- adsorbed Ta(CH₃O)₅(NH₂) on ε-TaN(10-11) (N termination): rev-vdW-DF2 (remark: some starts fell apart, so it may be short-lived) shortest tantalum-tantalum bond from adsorbate to surface 3.22 Å, minimum bond length from adsorbed-species oxygen to surface tantalum 2.11 Å, minimum bond length from adsorbed-species nitrogen to surface tantalum 2.20 Å, longest Ta-O bond length in the adsorbate 2.33 Å, longest C-O bond length in the adsorbate 1.46 Å, r(Ta–N) within the adsorbate 2.16 Å